ordered Hf₀.₅Zr₀.₅O₂ [Pc, No. 7], Zr monovacancy (VZr), ordered alloy by HSE06 (remark: v_Zr can rearrange into a lower defect) => metastable (2-/3-) charge transition level above the VBM 2.10 eV, metastable (2-/3-) charge transition level below the CBM 3.49 eV, metastable (3-/4-) charge transition level above the VBM 1.77 eV, metastable (3-/4-) charge transition level below the CBM 3.81 eV
BeCdSi2P4 [I-4], (001) surface, ending in half a plane of P over CdSi, from the bulk band edges by HSE06 => E_vac − E_VBM 6.1 eV
ordered ZrSe₀.₅S₁.₅ [C2/m, No. 12], substitutional F on the S site (FS), lattice site 4i, frac. coords [0.37, 0, 0.05] by HSE06 => (+/0) charge transition level above the VBM 1.33 eV, (+/0) charge transition level below the CBM 0.01 eV
InCu₄Y [F4̄3m, No. 216], (1 1 0) surface plane, terminated by a half-occupied layer of Cu over YCu₂In by r2SCAN => surface relaxation Δz of the outer Cu atoms (relative to the slab center, outward positive) -0.30 angstrom
SrV(PO4)2 [C2/m], (001) surface, ending in half a plane of Sr over O, from the bulk band edges by HSE06 => E_vac − E_VBM 5.4 eV
Sc2Co12P7 [P-6] by r2SCAN => total magnetic moment per atom 0.3 μ_B/atom
hexagonal La₂O₃ [P3̄m1, No. 164], N-Hf pair (NO–HfLa) by r2SCAN (remark: Hf_La–N_O(+5) may not be converged) => (5+/3+) charge transition level above the VBM 0.78 eV
IrYSi₃ [I4mm, No. 107], (0 0 1) surface plane, terminated by Y over Si by r2SCAN => work function 2.8 eV